1. BiK₃F₇ [#8]: r²SCAN Bi–F nearest-neighbor distance 2.16 Å, K–F nearest-neighbor distance 2.54 Å
2. CeGeOS₂ [#11]: r²SCAN Ce–O nearest-neighbor distance 2.29 Å, Ge–S nearest-neighbor distance 2.38 Å
3. Cr₈Co₃NiS₁₆ [#25]: r²SCAN Ni–S nearest-neighbor distance 2.25 Å, Co–S nearest-neighbor distance 2.28 Å, Cr–S nearest-neighbor distance 2.38 Å
4. CsRbBiF6 [P-31c]: r²SCAN Bi–F nearest-neighbor distance 2.14 Å, Rb–F nearest-neighbor distance 2.83 Å, Cs–F nearest-neighbor distance 3.01 Å
5. Pt₆Ca₃Si₂ [#229]: r²SCAN Pt–Si nearest-neighbor distance 2.49 Å, Ca–Pt nearest-neighbor distance 2.94 Å
6. AuLa₃C [#12]: r²SCAN La–C nearest-neighbor distance 2.60 Å, closest Au–Au contact distance 3.02 Å
7. PtLa₂Ba [#160]: r²SCAN La–Pt nearest-neighbor distance 2.94 Å, Ba–La nearest-neighbor distance 4.28 Å
8. PbAu3O6 [C2/m]: r²SCAN Au–O nearest-neighbor distance 1.97 Å, Pb–O nearest-neighbor distance 2.41 Å
9. Pd₃CaRb₂F₁₂ [#2]: r²SCAN Pd–F nearest-neighbor distance 1.93 Å, Ca–F nearest-neighbor distance 2.19 Å, Rb–F nearest-neighbor distance 2.80 Å
10. MgYSb₂ [#129]: r²SCAN+rVV10 Mg–Sb nearest-neighbor distance 2.92 Å, closest Sb–Sb contact distance 3.07 Å, Y–Sb nearest-neighbor distance 3.19 Å
11. Ru₂Y₅O₁₂ [#12]: r²SCAN Ru–O nearest-neighbor distance 1.93 Å, Y–O nearest-neighbor distance 2.25 Å
12. Pu₃URb₄S₈ [#166]: r²SCAN+rVV10 U–S nearest-neighbor distance 2.81 Å, Pu–S nearest-neighbor distance 2.82 Å, Rb–S nearest-neighbor distance 3.32 Å